Computed values

crystal, space group, case, theory, result, experiment
tetragonal Au4Zn4Ge, I4/mmm, -, r²SCAN, E_f -0.03 eV atom⁻¹, -
rhombohedral NiO, R-3m, under uniaxial strain of +0.75% in the [1-100] direction, PBEsol+U, harmonic mean of the directional hole effective masses 0.923 mₑ; largest on-site spin moment 1.718 μ_B; strain energy 0.337 meV per atom; axial stress under uniaxial loading (tensile positive) 1.966 GPa, "unstrained NiO (rhombohedral, R-3m): ordered moment = 2 μB (for Ni, neutron diffraction); unstrained NiO (rocksalt, Fm-3m): hole mass = 6 m_e"
orthorhombic ordered Si0.5Ge0.375Sn0.125, Pmm2, -, r²SCAN, atomic volume 22.7 Å^3/atom, -
orthorhombic Cd4OS3, Pmn21, -, r²SCAN, E_f -0.88 eV atom⁻¹, -